With r2SCAN+U, we obtain for CaMg$_4$V$_3$O$_{12}$ in Cc, No. 9 an electron effective mass along a direction 7° from [001] of 35 mₑ.